Calculated properties

crystal  space group  method  remark  result
anti-CdI2-type Ti2O  -  revTPSS  -  mean density of states in a window of roughly ±0.4 eV centred on EF 0.402 states/eV per atom
BaCa3Co2Na2N2  #69  r2SCAN-L  doubtful: it includes the strain energy of another functional's geometry  E_form -0.2 eV per atom